Calculated properties

HSEsol run on TiVI6 [P-31m, #162], +1% uniaxial strain along [0001] finished: magnetic moment = 0.38 μB/atom
DFT (PBEsol) run on FeCoPd2 [I-4m2, #119] finished: magnetic moment = 1.36 μB/atom